Calculations on the reaction SiH2Cl2(g) + H* → SiH2Cl* + HCl(g) (exchange with a surface group; the two bonds swap partners) at a surface Si atom on H-covered 4H-SiC(0001) (0.98 nm² cell) with ωB97M-V//r2SCAN+rVV10 with a CCSD(T) cluster correction (remark: not checked against measurements) yield a transition-state energy relative to the adsorbed state of 3.35 eV, a ΔE‡ measured from the infinitely separated reactants of 3.10 eV, a reverse barrier height with respect to the products in their adsorbed state of 2.28 eV and an overall energy barrier including desorption (largest rise from any state to a later one) of 3.35 eV. Calculations on the reaction Ge2H6(g) + H* → GeH3* + GeH4(g) (exchange with a surface group; the two bonds swap partners) at a surface Si atom on H-terminated Si(001)-(2×1) under −3.0% in-plane strain (2.22 nm² cell) with r2SCAN+rVV10 (remark: not checked against measurements; a lower path may exist) yield a transition-state energy relative to the adsorbed state of 2.78 eV, a ΔE‡ measured from the infinitely separated reactants of 2.49 eV, a reverse barrier height with respect to the products in their adsorbed state of 2.80 eV and an overall energy barrier including desorption (largest rise from any state to a later one) of 2.78 eV. Calculations on the reaction MoO2Cl2 → MoO2Cl* + Cl* (dissociative adsorption) on clean rhodium (111) surface (0.99 nm² cell) with r2SCAN+rVV10 (remark: this method missed its lab check on barriers; no saddle was found; r2SCAN+rVV10's magnetism here may be an artefact) yield an energy barrier measured from the start of the path of 0.00 eV. With rev-vdW-DF2//r2SCAN+rVV10, we obtain for the reaction SiH2Cl2(g) → SiHCl2* + H* (dissociative adsorption) at the two atoms of one dimer (bare Ge and bare Ge) on otherwise H-saturated Si(001)(2×1) (2.36 nm² cell) (remark: r2SCAN+rVV10 missed its lab check on barriers) a transition-state energy relative to the adsorbed state of 0.57 eV, a ΔE‡ measured from the infinitely separated reactants of 0.17 eV, an activation energy of the reverse reaction of 1.78 eV and an energetic span of the reaction path (largest rise from any state to a later one) of 0.57 eV. Calculations on the reaction H* + H* → H2(g) (recombinative desorption) at the two atoms of one dimer (Si-H and Ge-H) on H-passivated Si0.75Ge0.25(001)-(2×1) strained to the Si lattice constant (−1.0%) (2.36 nm² cell) with r2SCAN+rVV10 (remark: this method missed its lab check on barriers; a higher saddle may lie on the way; one random arrangement of the alloy; other bonds change too; the surface rearranged as it relaxed) yield an activation energy of 2.27 eV and a reverse barrier height with respect to the products in their adsorbed state of 0.52 eV. With ωB97M-V//r2SCAN+rVV10, we obtain for the reaction O-SiH(NMe2)2* + H → O-SiH(NMe2)(NMeCH2)* + H2 (hydrogen abstraction by a radical; following O-H* + SiH(NMe2)3 → O-SiH(NMe2)2* + HNMe2; the grafted Si is bonded to one O of the surface) on hydroxylated (101) surface of α-cristobalite SiO2, 4.9 OH nm⁻², all single silanols (1.63 nm² cell) (remark: not checked against measurements) a transition-state energy relative to the adsorbed state of 0.20 eV, a ΔE‡ measured from the infinitely separated reactants of 0.31 eV, a reverse barrier height with respect to the products in their adsorbed state of 0.70 eV and an overall energy barrier including desorption (largest rise from any state to a later one) of 0.31 eV. With rev-vdW-DF2//r2SCAN+rVV10, we obtain for the etch step (*N)SiF3 + H2O(g) → *NH + SiF3(OH)(g) (H2O breaking the last Si-N back bond; once the site has reacted with 2 HF; the site also has a dative bond to *NH2) on amorphous Si3N4 with 4.3 NH2 and 4.3 NH per nm² (at the Si that starts bonded to F at 1.61, F at 1.61, F at 1.63, N at 1.73 and N at 2.15 Å, whose 1.73 Å bond breaks, 1.16 nm² cell) (remark: r2SCAN+rVV10 missed its lab check on barriers; its edge-sharing tetrahedra may be unusually reactive; one patch of a glass that a learned potential made; one site of one small amorphous model; the surface is metastable, as it has a lower form) an intrinsic activation barrier (referenced to the adsorbed reactants) of 1.14 eV, a transition-state energy minus the sum of the isolated reactant energies of 0.73 eV and an energy barrier for the back reaction from the adsorbed product complex of 1.47 eV. With ωB97M-V//r2SCAN+rVV10, we obtain for the ligand transfer F* + SiCl2(CH3)2 → Cl* + SiFCl(CH3)2, which hands Cl to a top Zr atom (originally bonded to 5 F and 3 O) on fluorinated monoclinic ZrO2(-111), with 18.0 F per nm² (1.33 nm² cell) (remark: r2SCAN+rVV10 missed its lab check on barriers; the starting site has a lower form; the surface is metastable, as it has a lower form) a ΔE‡ relative to the adsorbed state of 1.11 eV, a relative energy of the transition state, with the separated reactants as zero of 0.50 eV and an energy barrier of the back reaction from the adsorbed products of 1.07 eV. Calculations on the etch step *Al + *OH + HF(g) + H2O(g) → *Al-F + H2O(g) + H2O(g) (HF turning OH into H2O, with H2O as the proton's relay) on OH-terminated a-Al2O3, 7.2 OH/nm² (1.11 nm² cell) with r2SCAN+rVV10 (remark: not checked against measurements; a lower path may exist; one patch of a glass that a learned potential made; the surface is metastable, as it has a lower form) yield a ΔE‡ relative to the adsorbed state of 0.48 eV, a relative energy of the transition state, with the separated reactants as zero of -1.18 eV and an energy barrier of the back reaction from the adsorbed products of 0.50 eV. Calculations on the reaction PH3(g) → PH2* + H* (dissociative adsorption) at neighbouring atoms of two dimers in one row (bare Ge and bare Ge) on clean Ge(001)-2×1 (2.56 nm² cell) with r2SCAN+rVV10 (remark: this method missed its lab check on barriers) yield a transition-state energy relative to the adsorbed state of 0.63 eV, a ΔE‡ measured from the infinitely separated reactants of -0.41 eV and an activation energy of the reverse reaction of 0.94 eV. With r2SCAN+rVV10, we obtain for the reaction Mo(cht)(CO)3 → C10H7MoO3* + H* (by C-H scission; Mo(cht)(CO)3 = tricarbonyl(cycloheptatriene)molybdenum) on clean (111) surface of platinum (1.07 nm² cell) (remark: this method missed its lab check on barriers; a lower, reacted state exists; crowded by its periodic images; its electronic state is in doubt; the adsorbed molecule has a nearly broken bond) a ΔE‡ (from the adsorbed state) of 1.17 eV. With r2SCAN+rVV10, we obtain for the reaction Si-Si + H2O → Si-OH + H-Si of one molecule with one Si-Si bond in non-crystalline SiOₓ of composition x = 1.75 (Si40O70 cell) (at the bond with the lowest transition state found) (remark: barely checked against measurements; the glass is a bond-switching model; probably about 0.2 eV too low, to judge by coupled cluster on molecules) an Ea (from the molecule's lowest state next to the bond) of 2.05 eV. With r2SCAN+rVV10, we obtain for the reaction C3H7O* → C3H6 + O* + H* at a full inhibitor layer of isopropanol (bound by iPrOH → C3H7O* + ½ H2; 3.8 per nm²) on bare Ru(0001) (1.57 nm² cell) (remark: this method missed its lab check on layers' densities and losses; the saddle may be that of another motion) an activation barrier of 1.24 eV. With r2SCAN+rVV10, we obtain for the ligand transfer F* + Zn(C2H5)2 → C2H5* + ZnF(C2H5), which hands C2H5 to a top Ga atom (originally bonded to 3 F and 2 O) on β-Ga2O3(010) slab with a fluorinated surface holding 11.6 F per nm² (1.37 nm² cell) (remark: this method missed its lab check on barriers; no saddle was found; the barrier from the intact adsorbed state is unknown; the surface is metastable, as it has a lower form) an energy barrier from the start of the reaction path of 0.00 eV. Calculations on the etch step *HfBr + HBr(g) → *HfBr-Br + H (on 1 O) (HBr splitting its H-Br bond; once the site has reacted with 1 HBr) on bare monoclinic HfO2(-111) (1.31 nm² cell) with ωB97M-V//r2SCAN+rVV10 (remark: not checked against measurements; the saddle may be that of another motion) yield an activation barrier from an intermediate of 0.30 eV and a relative energy of the transition state, with the separated reactants as zero of -0.39 eV. Calculations on the etch step *MoOF2 + *F → MoOF3(g) (the Mo is an adatom, and takes F from the terrace) on (110) surface of molybdenum carrying 0.9 F per nm² on the terrace (1.12 nm² cell) with r2SCAN+rVV10 (remark: not checked against measurements) yield an activation energy of 0.53 eV.